Computed values

- SrGeBr (space group No. 166): r2SCAN meta-GGA ΔE_f -1.50 eV per atom
- Ga2PdRhTi2 (space group No. 187): DFT (PBEsol) softest optical mode frequency at q = 0 (negative if unstable) 51.15 cm⁻¹, phonon-limited in-plane resistivity ρ_ab at 300 K 32.29 μΩ·cm, phonon-limited electrical resistivity ρ_c at 300 K 16.56 μΩ·cm, electron-phonon mass enhancement parameter λ 0.379, electronic mean free path ℓ at 300 K 5.513 nm
- NbMoS2Se2 (space group P-6m2): rVV10 c33 57.05 GPa, c44 9.17 GPa, Poisson's ratio (Voigt–Reuss–Hill average) 0.279
- PbIn2CdAs4 (space group No. 121): PET-OMAD-S (machine-learned potential) (remark: without LO-TO splitting) highest optical phonon frequency at Γ 217 cm⁻¹